{"formula": "barium calcium telluride (BaCaTe2)", "sg": "R3m", "xc": "r²SCAN", "enthalpy of formation [eV/atom]": -1.9}
{"formula": "VCr2 intermetallic", "sg": "Fd-3m", "xc": "HSE06", "remark": "without LO-TO splitting", "maximum zone-center phonon frequency (no LO-TO splitting) [1/cm]": 474}
{"formula": "tantalum nickel silicide (TaNiSi)", "sg": "P-62m", "case": "at the lattice parameters of ZrNiSi", "xc": "optB86b-vdW", "DOS near EF (about ±0.2 eV) [states/eV per atom]": 0.855}
{"formula": "rubidium copper iodide (Rb3CuI2)", "sg": "Immm", "case": "(001) in-plane biaxial strain of +1%", "xc": "r²SCAN", "V/N [Å3/atom]": 49}
{"formula": "ZrRh2Ga intermetallic", "sg": "Immm", "xc": "r²SCAN", "V/N [Å3/atom]": 16}
{"formula": "GaZn2SbSO5", "sg": "P1", "xc": "r²SCAN", "remark": "without LO-TO splitting", "maximum zone-center phonon frequency (no LO-TO splitting) [1/cm]": 666}
{"formula": "AuAlI4", "sg": "I-4", "xc": "N12", "remark": "without LO-TO splitting", "maximum zone-center phonon frequency (no LO-TO splitting) [1/cm]": 327}
{"formula": "barium lead tin oxide (Ba3PbSn2O9)", "sg": "P-3m1", "xc": "PBEsol", "C33 [GPa]": 242.8, "C44 [GPa]": 88.70, "ν_VRH": 0.243, "longitudinal sound velocity vl (polycrystalline) [km s⁻¹]": 5.735, "aggregate shear-wave velocity VS [km s⁻¹]": 3.341, "elastic Debye temperature θD [K]": 452.1}